Computed values

Within r²SCAN+rVV10, monoclinic C11H17NO2 (P21, no. 4) is found to have a Pugh's ductility index (B/G) of 1.85, a v_l of 4.62 km/s, a transverse sound velocity of 2.59 km/s, an average sound speed v_avg of 2.89 km/s, a Debye temperature of 428 K and a minimum phonon thermal conductivity of 1.4 W m-1 K-1.
Within DFT-r2SCAN, Ba2Rh4BiSb3 (P-4m2) is found to have a per-atom electron population of the occupied Ba(5p) states of 6.0, an occupied Ba 5p band center relative to the Fermi level of -13.38 eV, a per-atom electron population of the occupied Rh(4d) states of 8.6, an occupied Rh 4d band center relative to the Fermi level of -2.25 eV, a per-atom electron population of the occupied Bi(6s) states of 1.7 and an occupied Bi 6s band center relative to the Fermi level of -11.27 eV.